Calculated properties

Formula  Space group  System  Functional  Remark  Result
potassium tetrafluorobromate  I4/mcm, no. 140  (102)-oriented surface  r²SCAN+rVV10  -  E<sub>surf</sub> 0.32 J/m2
InAsSe  Pbam, no. 55  temperature: 300  r²SCAN+rVV10  -  lattice thermal conductivity along the most conductive direction at 300 K (BTE, r2SCAN) 10.81 W m⁻¹ K⁻¹; lattice contribution to the thermal conductivity at 300 K (directional average, single isotope per element, r2SCAN + BTE) 4.47 W m⁻¹ K⁻¹; proportion of heat-carrying phonon scattering due to four-phonon interactions in an r2SCAN BTE calculation at 300 K 11.0 %; phonon mean free path at 50% cumulative lattice thermal conductivity at 300 K (BTE, r2SCAN) 38.1 nm; lattice contribution to the thermal conductivity along a at 300 K (Boltzmann transport, r2SCAN functional) 1.01 W m⁻¹ K⁻¹; component of the lattice thermal conductivity tensor along b at 300 K (DFT-r2SCAN, BTE) 1.39 W m⁻¹ K⁻¹
calcium indate  Fd-3m, no. 227  -  derived from AMSET without the carriers' screening of phonons (r²SCAN's bands fitted to HSE06's, with spin-orbit coupling), and from the phonons' Boltzmann equation (r²SCAN)  -  maximum n-type thermoelectric figure of merit at 900 K (κ<sub>L</sub> scaled from 300 K) 0.0478
Bi<sub>3</sub>SbS<sub>6</sub>  P2<sub>1</sub>/m, no. 11  -  r²SCAN+rVV10  -  V/N 25.9 Å³ per atom
YTh<sub>3</sub>  Pm-3m, no. 221  -  r2SCAN  -  V/N 32.3 Å³ per atom
InSbSe<sub>4</sub>  P2/m, no. 10  -  vdW-DF3-opt2  -  mass density 6.16 g/cm³; energy above the convex hull of competing phases 80 meV per atom; D(E<sub>F</sub>) 0.57 per eV per atom
Li<sub>5</sub>Ag  C2/m, no. 12  -  r2SCAN  -  clean-limit λ<sub>L</sub> (r2SCAN, SOC-corrected where applicable) 40 nm; ξ<sub>0</sub> (clean limit, r2SCAN + any SOC correction) 1577 nm; twice the first moment of the Eliashberg function α²F(ω) 246.7 meV²; logarithmic average phonon frequency ω<sub>log</sub> in r2SCAN, including any spin-orbit correction 15.0 meV
LuZn<sub>3</sub>P<sub>3</sub>  Cmcm, no. 63  non-spin-polarized  r2SCAN  -  formation energy from the elements -0.71 eV per atom
Y<sub>4</sub>Pd<sub>3</sub>Ga<sub>16</sub>  P4/mmm, no. 123  -  r2SCAN  -  mass density 7.09 g/cm³; energy above the convex hull of competing phases -4 meV per atom; atomization energy per atom 3.83 eV per atom; D(E<sub>F</sub>) 0.22 per eV per atom
ScHf<sub>3</sub>N<sub>4</sub>  Cmmm, no. 65  -  r2SCAN  -  V/N 11.5 Å³ per atom
MnIrO<sub>4</sub>  I4<sub>1</sub>md, no. 109  -  HSE06  -  computed energy band gap 1.26 eV
IrIn<sub>2</sub>  Fddd, no. 70  -  r²SCAN, harmonic  -  r2SCAN-calculated lowest optical vibrational frequency at Γ (minus sign for imaginary modes) -28 cm⁻¹; maximum Γ-point phonon frequency ω<sub>max</sub> (r²SCAN, no non-analytic term correction) 213 cm⁻¹; r2SCAN minimum phonon frequency ω<sub>min</sub> over cell-doubling modes (< 0 if imaginary) 21 cm⁻¹; largest imaginary phonon frequency (r2SCAN, given as negative, 0 if none) -28 cm⁻¹; highest lattice vibrational frequency from the r2SCAN meta-GGA 213 cm⁻¹
Er2GeSi2  Immm  (010) surface  r2SCAN  -  electron work function 4.19 eV
chalcopyrite silver aluminum telluride  -  -  r²SCAN+rVV10, quasi-harmonic to first order  -  average linear CTE at 300 K (r2SCAN) 6.7 ×10⁻⁶ K⁻¹; average linear thermal expansion coefficient from 300 to 1000 K calculated with r2SCAN 7.2 ×10⁻⁶ K⁻¹; r2SCAN-calculated mean Grüneisen constant at 300 K 0.77; thermal pressure coefficient αK_T at 300 K calculated with r²SCAN 1.00 MPa/K
fergusonite lutetium niobate  C2/c, no. 15  -  r2SCAN  -  lattice contribution to the thermal conductivity along a at 300 K (Boltzmann transport, r2SCAN functional) 5.43 W m⁻¹ K⁻¹; component of the lattice thermal conductivity tensor along b at 300 K (DFT-r2SCAN, BTE) 4.04 W m⁻¹ K⁻¹; c-axis phonon thermal conductivity κ<sub>ph</sub> at T = 300 K (Boltzmann transport equation, r²SCAN meta-GGA) 5.29 W m⁻¹ K⁻¹; phonon mean free path at 50% cumulative lattice thermal conductivity at 300 K (BTE, r2SCAN) 19.7 nm; lattice contribution to the thermal conductivity at 300 K (directional average, single isotope per element, r2SCAN + BTE) 4.95 W m⁻¹ K⁻¹; proportion of heat-carrying phonon scattering due to four-phonon interactions in an r2SCAN BTE calculation at 300 K 6.9 %
Ga<sub>2</sub>GeS  I-42d, no. 122  -  r2SCAN  -  V/N 22.1 Å³ per atom
Er<sub>2</sub>Mg<sub>2</sub>Rh  I4/mmm, no. 139  -  r2SCAN  4f moments left out  net spin moment 0.00 μB per atom
Tb<sub>6</sub>ScS<sub>8</sub>  Fm-3m, no. 225  -  r2SCAN  -  bulk modulus B<sub>0</sub> 91 GPa
BaB<sub>2</sub>S<sub>4</sub>  Cc, no. 9  -  PBEsol, on the structure from r²SCANh  -  PBEsol high-frequency dielectric constant 4.94
Sr3(BO3)2  R-3c  -  HSE06  -  net spin moment 0.00 μB per atom
Zr2TiRh3  Immm  -  r2SCAN  -  line resistivity at 8 nm linewidth and 300 K (square cross-section, r2SCAN with any spin-orbit coupling correction) 24.6 uOhm cm; τ<sub>Drude</sub> (300 K, r2SCAN, SOC-corrected where applicable) 22.8 fs; r2SCAN Ziman electron-phonon resistivity at 77 K, SOC-corrected where applicable 2.44 uOhm cm; ħω_p (r2SCAN, incl. any SOC correction) 3.71 eV; relative temperature coefficient of the electron-phonon resistivity, d(ln ρ)/dT, at 300 K 0.362 % per K; resistivity along the most resistive direction divided by that along the least resistive (r²SCAN, any spin-orbit correction included) 3.08
Mn<sub>2</sub>V<sub>3</sub>O<sub>8</sub>  C2/m, no. 12  -  HSE06  -  computed minimum direct band gap 2.02 eV
NiRhSn<sub>4</sub>  P4/mmm, no. 123  -  r²SCAN, with independent particles  -  k<sub>film</sub>(193 nm) 2.18; film refractive index at 193 nm 1.17; absorber thickness for OD = 3 at λ = 193 nm 51 nm
TbHBr<sub>2</sub>  P6<sub>3</sub>/mmc, no. 194  -  DD-r²SCANH  4f levels left out  DD-r2SCANH minimum direct gap minus fundamental gap 0.11 eV